Computed values

Calculations on the (110) surface of VS (space group Pnma) (4.1 Å film) with DFT (PBEsol) yield a calculated band gap of 0.00 eV.
Calculations on a (010) slab of Y-Fe-Ir-Ga compound Y2FeIrGa4 (space group Amm2, No. 38) (8.4 Å thin film) with PBEsol+DMFT (remark: not the ground state) yield a calculated band gap of 0.00 eV.
Calculations on a (010)-oriented Pb4SnSe2Te3 surface (space group Cm, No. 8) (8.9 Å thin film) with HSE06 hybrid DFT yield a calculated band gap of 1.37 eV.
Calculations on Cu2CdSnSe4 (space group Fmm2) with B1WC yield a calculated band gap of 0.58 eV. In experiments on Cu2CdSnSe4 (stannite, I-42m), the band gap is 0.94 eV (300 K, direct, average or recommended value).